Calculated properties

When the reaction AsCl3(g) → AsCl2* + Cl* (dissociative adsorption) at the two atoms of one dimer (bare Ge and bare Ge) on otherwise H-passivated Ge(001)-2×1 surface (2.56 nm² slab cell) is calculated with RPBE//r²SCAN+rVV10 (remark: r2SCAN+rVV10 missed its lab check on barriers; a barrierless path may exist), the activation barrier from the adsorbed state is 0.04 eV, the transition-state energy relative to the separated reactants is 0.07 eV, the reverse activation energy is 1.28 eV and the overall barrier height, largest energy difference between any state and a later, higher one is 0.07 eV.